Calculated properties

W$_{3}$MoSe$_{8}$ (Imm2) by GFN1-xTB (tight binding) -> conduction-band effective mass 0.93 m_e
HfTiO$_{4}$ (Pmmm), under uniaxial strain of +1.5% in the [010] direction by PBE (remark: doubtful) -> conduction-band effective mass 1.02 m_e
Mg$_{2}$Pb (Fm$\bar{3}$m), under 6 GPa pressure by r2SCAN (remark: doubtful: the gap is so narrow that the bands may be inverted) -> conduction-band effective mass 0.24 m_e [experiment: Mg2Pb (Fm-3m) at ambient pressure: electron mass = 0.04 m_e]
InAl$_{5}$N$_{6}$ (Cm), under uniaxial strain of -1% in the [100] direction by PBEsol -> conduction-band effective mass 0.29 m_e